DFT results

compound  symmetry  case  method  ΔE relative to the ZB phase [meV atom⁻¹]
BN  #225  -  GFN1-xTB (tight binding)  1812
2H-SiC  #186  wurtzite input cell  MEAM (force field)  8.50